First-principles data

Formula & Symmetry & Functional & Noncollinear stabilization energy relative to the most stable collinear configuration [meV per magnetic atom] & Stabilisation energy of non-collinear magnetic order at fixed crystal structure [meV per magnetic atom] & Noncoplanar energy gain ΔE vs. the lowest collinear or coplanar spin arrangement [meV per magnetic atom] & Energy lowering from the trial's own spin structure to the most stable one found, whether collinear or non-collinear [meV per magnetic atom] & m_net per magnetic atom (spins free to rotate) [μ_B] & net magnetization μ₀M with unconstrained spin directions [T] \\
\hline
hausmannite (Mn₃O₄) & - & r2SCAN+U & 0.0 & 0.0 & 0.0 & 0.0 & 0.00 & 0.00 \\
NpNiRu & Imma, No. 74 & DFT (r2SCAN) & 0.0 & 0.0 & 0.0 & 0.0 & 0.00 & 0.00 \\
La₂FeCrO₆ & P2₁/c, No. 14 & r2SCAN+U & 0.0 & 0.0 & 0.0 & 0.0 & 1.00 & 0.19 \\
Mn₃Fe & Pmmm, No. 47 & r2SCAN+rVV10 & 0.0 & 0.0 & 0.0 & 0.0 & 1.38 & 1.24 \\